{"formula": "orthorhombic Ni₃La₂(0 0 1)", "sg": "Cmce", "case": "outermost layer half a layer of La, subsurface 2 Ni", "xc": "r2SCAN", "work function [eV]": 2.36}
{"formula": "orthorhombic Ti₂HfO(1 1 0)", "sg": "Cmmm", "case": "outermost layer half a layer of O, subsurface Ti", "xc": "r2SCAN", "work function [eV]": 3.68}
{"formula": "TaS5", "sg": "P21/m", "case": "(012) surface, ending in half a plane of S over S, Ta, S, S, S, half a plane of S and S", "xc": "r²SCAN+rVV10", "work function [eV]": 4.90}
{"formula": "Hf5Si3N", "sg": "P63/mcm", "case": "(11-22) surface, ending in Si over 2 Hf", "xc": "r2SCAN", "work function [eV]": 3.77}
{"formula": "Nb3Si2", "sg": "P4/mbm", "case": "(100) surface, ending in half a plane of Nb over Si", "xc": "r2SCAN", "work function [eV]": 3.85}
{"formula": "tetragonal ZnRh₅Sc₂B₂(2 1 0)", "sg": "P4/mbm", "case": "outermost layer Sc, subsurface Rh (out of Rh₃Zn) and Sc", "xc": "r2SCAN", "work function [eV]": 4.22}
{"formula": "orthorhombic Ga₃Ru₂Ni(1 1 0)", "sg": "Cmmm", "case": "outermost layer Ni, subsurface Ga", "xc": "r2SCAN", "work function [eV]": 4.32}
{"formula": "hexagonal Al₃ZnSc₃Ge₂(0001)", "sg": "P6̄2m", "case": "outermost layer Al₃Ge₂, subsurface Sc₃Zn", "xc": "r2SCAN", "work function [eV]": 4.73}
{"formula": "monoclinic Pd₂Sr₃Sb₄(0 0 1)", "sg": "C2/m", "case": "outermost layer Sb, subsurface Sr", "xc": "r²SCAN+rVV10", "work function [eV]": 4.15}
{"formula": "tetragonal InZnMg₂(1 0 0)", "sg": "P4/mmm", "case": "outermost layer half a layer of Mg, subsurface ZnIn", "xc": "r2SCAN", "work function [eV]": 3.82}
{"formula": "rhombohedral Al₇Ag₂Sr₃(101̄1)", "sg": "R3̄m", "case": "outermost layer half a layer of Sr, subsurface Al, Sr and Ag", "xc": "r2SCAN", "work function [eV]": 2.60}
{"formula": "orthorhombic MoVAs₂(0 0 1)", "sg": "Pmc2₁", "case": "outermost layer As, subsurface V", "xc": "r2SCAN", "work function [eV]": 5.18}
{"formula": "Mg7Zr", "sg": "I4/mmm", "case": "(101) surface, ending in Mg over Mg, Mg and Zr", "xc": "r2SCAN", "work function [eV]": 3.67}
{"formula": "cubic AlNi₂O₄(1 1 1)", "sg": "Fd3̄m", "case": "outermost layer Al, subsurface 4 O", "xc": "r2SCAN", "work function [eV]": 5.82}
{"formula": "BaZnSn", "sg": "P63/mmc", "case": "(0001) surface, ending in half a plane of Ba over ZnSn", "xc": "r2SCAN", "work function [eV]": 1.21}
{"formula": "orthorhombic Pt₂TbSi(1 0 0)", "sg": "Pnma", "case": "outermost layer Tb, subsurface Si", "xc": "r2SCAN", "work function [eV]": 2.86}
{"formula": "C15 ZrZn2", "sg": "Fd-3m", "case": "(100) surface, ending in Zr over 2 Zn", "xc": "r2SCAN", "work function [eV]": 3.16}
{"formula": "monoclinic RhPtTe₄(1 0 1̄)", "sg": "P2/m", "case": "outermost layer Te, subsurface Rh", "xc": "r²SCAN+rVV10", "work function [eV]": 5.05}
{"formula": "rhombohedral Bi₄La₈SbTe₃(011̄2)", "sg": "R3̄m", "case": "outermost layer La₄Bi₂Te₂, subsurface La₄Bi₂SbTe", "xc": "r²SCAN+rVV10", "work function [eV]": 3.04}
{"formula": "hexagonal Rh₃Ni₂La(101̄1)", "sg": "P6/mmm", "case": "outermost layer half a layer of Ni, subsurface LaRh₂", "xc": "r2SCAN", "work function [eV]": 3.89}
{"formula": "ScNiPtCu", "sg": "Pmmm", "case": "(010) surface, ending in ScPt over NiCu", "xc": "r2SCAN", "work function [eV]": 3.98}
{"formula": "full-Heusler SnHfNi₂(1 1 1)", "case": "outermost layer Hf, subsurface Ni", "xc": "r2SCAN", "work function [eV]": 3.14}
{"formula": "monoclinic InHg₂CuSe₄(0 0 1)", "sg": "Cm", "case": "outermost layer half a layer of Cu, subsurface Se", "xc": "r²SCAN+rVV10", "work function [eV]": 6.06}
{"formula": "cubic Sn₂Ba₆NF(1 0 0)", "sg": "Fm3̄m", "case": "outermost layer Ba₄NF, subsurface BaSn₂", "xc": "r²SCAN+rVV10", "work function [eV]": 2.65}
{"formula": "tetragonal Tl₃Pr₅(1 1 0)", "sg": "I4/mcm", "case": "outermost layer half a layer of Pr, subsurface Pr₂Tl₂", "xc": "r2SCAN", "work function [eV]": 3.13}
{"formula": "rhombohedral MgB₉N(0001)", "sg": "R3̄m", "case": "outermost layer Mg, subsurface 3 B", "xc": "r2SCAN", "work function [eV]": 4.95}
{"formula": "CaBe2Ge2-type Ir₂HoSi₂(0 0 1)", "case": "outermost layer Si, subsurface 2 Ir", "xc": "r2SCAN", "work function [eV]": 5.06}
{"formula": "V7S8", "sg": "P-1", "case": "(110) surface, ending in half a plane of V over 2 S, V, VS2 and 2 V", "xc": "r2SCAN", "work function [eV]": 4.14}
{"formula": "L12 SnPt₃(1 1 1)", "sg": "Pm3̄m", "case": "outermost layer SnPt3, subsurface SnPt3", "xc": "r2SCAN", "work function [eV]": 5.20}
{"formula": "cubic FeV(1 0 0)", "sg": "Pm3̄m", "case": "outermost layer Fe, subsurface V", "xc": "r2SCAN", "work function [eV]": 3.96}
{"formula": "tetragonal ZnNi₃Sc₄(1 0 1)", "sg": "P4/mmm", "case": "outermost layer NiZn, subsurface 2 Sc", "xc": "r2SCAN", "work function [eV]": 3.67}
{"formula": "tetragonal Au₄Mn(1 1 0)", "sg": "I4/m", "case": "outermost layer Au, subsurface Au and Mn", "xc": "r2SCAN", "work function [eV]": 4.88}